Calculated properties

freestanding (111)-oriented Hf0.5Zr0.5O2 thin film 2 cation layers thick, cut from the ferroelectric orthorhombic Pca2_1 phase, c as the polar axis, Hf and Zr alternating plane by plane, 45 Å² slab cell with 1 × (F replacing O on its negative face plus F⁻ added on its positive face)
functional: PBEsol on r2SCAN+rVV10 geometries
remark: not checked against measurements
surface energy (mean of both faces, relative to the crystal and free HF and H2O at 0 K): 0.79 J/m²
energy relative to the bulk monoclinic (P21/c) phase and free HF and H2O at 0 K: 611.2 meV per cation
energy of the crystal that it was cut from relative to the bulk monoclinic (P21/c) phase: 55.2 meV per cation
energy change from the bare film (per pair of charges put on the faces, taking up HF and giving off H2O, negative if favorable): -2.559 eV
vacuum level at the polarization's positive face minus that at its negative face: 0.49 eV

free-standing (112) slab of tetragonal (P42/nmc) HfO2 with 8 cation layers, Miller indices referred to a 3.6 × 3.6 × 5.2 Å cell, 2 H2O adsorbed per 36 Å² surface cell on each side
functional: r2SCAN+rVV10
remark: this method missed its lab check; it may have no barrier to the lower form; only metastable
surface energy (mean of both faces, relative to the crystal and free H2O at 0 K): 0.39 J/m²
energy change from the bare film (per H2O taken up, negative if favorable): -1.922 eV

freestanding (111)-oriented ZrO2 thin film 5 cation layers thick, cut from the ferroelectric orthorhombic Pca2_1 phase, polar axis ∥ c, 1 × (O → N at the P+ surface, O → F at the P− surface)/46 Å²
functional: one-shot HSE06 on r2SCAN+rVV10 orbitals and geometries
remark: not checked against measurements
surface energy (mean of both faces, relative to the crystal and free HF and NH3 and H2O at 0 K): 1.25 J/m²
energy relative to the bulk monoclinic (P21/c) phase and free HF and NH3 and H2O at 0 K: 419.3 meV per cation
energy of the crystal that it was cut from relative to the bulk monoclinic (P21/c) phase: 62.4 meV per cation
energy change from the bare film (per pair of charges put on the faces, taking up HF and NH3 and giving off H2O, negative if favorable): 0.025 eV
change in ionisation energy from the bare film (from the bulk band edge, mean of both faces): -0.44 eV

(001)-oriented TiSi surface (No. 62), outer planes as cut: Ti/Si/Si/Ti at depths of 0.0/0.1/1.1/1.2 Å, axes: 6.5 × 3.6 × 5.0 Å
functional: optB88-vdW//rev-vdW-DF2
remark: not checked against measurements
surface energy: 1.97 J/m²